{"formula": "ZnPbSn2Te4", "sg": "#10", "xc": "HSE06", "formation energy [eV per atom]": -0.3}